Simulation summary

| Formula | Space group | Case | Theory | Remark | Result | experiment |
|---|---|---|---|---|---|---|
| KAgRuF6 | P312 | neutral interstitial F (F_i), 27-atom host supercell | mBEEF | - | net spin moment of the cell 7 μB; largest spin moment on one atom 1.797 μB | - |
| arsenopyrite-type FeAsTe (010) surface | - | t_film = 12.1 Å | v2-sregTM | - | electron affinity 4.85 eV | - |
| MgY2Ag | P4/mmm | - | LDA | - | density of states within about 0.2 eV of the Fermi level 1.115 states/eV per atom; mean Fermi velocity 2.567 10⁵ m/s | - |
| NbCu2Al | P4/mmm | - | r2SCAN | - | lattice constant a 2.840 Å; lattice constant c 6.847 Å; density 7.426 g/cm³; mean distance to the nearest neighbour 2.580 Å; mean distance from Al to its 12 nearest neighbours 2.624 Å | - |
| AlIn3O4 | Amm2 | - | HSE06 | - | mean electron mass 0.23 m_e | - |
| magnesium selenide | P42/mnm | - | HSE06 | - | calculated widest gap near the Fermi level 3.605 eV; calculated gap between filled and empty levels 3.605 eV | MgSe (zincblende, F-43m): band gap 4.0 eV |
| Fr5Br2I3 | C2/m | - | r2SCAN | doubtful | hole mass (harmonic mean over directions) 1.927 m_e | - |
| Ni8Sb (001) surface | I4/mmm | t_film = 7.2 Å | HSE06 | doubtful: the cells may be in different spin or electronic states, so their differences needn't come from the stated change | work function 4.47 eV | - |
| Rb4PbBr6 | R-3c | substitutional Se impurity at the Br site (Se_Br), 4.17% Se substitution | HSE12 | - | calculated widest gap near the Fermi level 3.153 eV; calculated gap between filled and empty levels 1.562 eV; net spin moment of the cell 1 μB; largest spin moment on one atom 0.444 μB | - |
| NiNb2S6 | C2/m | neutral S-site vacancy (V_S) (next to 2 Nb and 1 Ni), 27-atom host supercell | r2SCAN+rVV10 | - | density of states within about 0.4 eV of the Fermi level 0.250 states/eV per atom | - |
| MnIn | P4/mmm | - | HSE06 | doubtful | elastic constant C44 19.97 GPa; Poisson's ratio (Hill average) 0.294; longitudinal speed of sound in a polycrystal 3.724 km/s; transverse speed of sound in a polycrystal 2.013 km/s; elastic Debye temperature 245.1 K | - |
| Ti4MnRh3 | P4/mmm | - | PET-OMat-S (machine-learned potential) | - | elastic constant C44 59.85 GPa; Poisson's ratio (Hill average) 0.363; longitudinal speed of sound in a polycrystal 5.673 km/s; transverse speed of sound in a polycrystal 2.632 km/s; elastic Debye temperature 362.1 K | - |
| CrGaSe3 | P21/m | atomically thin sheet, 1-layer slab | HISS | - | net moment 0.60 μB/atom | - |
| HgZnSe2 | P-4m2 | substitutional Al impurity at the Zn site (Al_Zn), 1/8 substitution | r2SCAN | - | substitution energy 0.21 eV | - |
| Au3In5Sb (010) surface | Imm2 | t_film = 7.0 Å | HSE06 | - | calculated band gap 0.00 eV | - |
| Nb4CrSi3 (101) surface | I4/mcm | t_film = 6.6 Å | r2SCAN | doubtful | density of states within about 0.2 eV of the Fermi level 0.544 states/eV per atom; spin polarisation near the Fermi level -6.33 %; largest spin moment on one atom 3.288 μB | - |